{"formula": "a regular Si-N bond near the interface of nitrided SiO2 on the polar faces of 4H-SiC", "case": "0.3 Å into the amorphous SiO2 from interface 1, the Si face, (0001), of 4H-SiC against nitrided SiO2, total charge 0, reaction: Si-N + HF → Si-F + H-N", "xc": "RPBE", "remark": "one path at one site in one model; an end point may not be fully relaxed; not checked against measurements", "formation energy of the final state from the neutral site and gas-phase HF [eV]": 1.68}